Calculated properties

We ran r2SCAN meta-GGA on the (110) facet of BeCdSe$_{2}$ (Pna2$_{1}$) and found that its γ$_{surf}$ is 0.38 J/m2.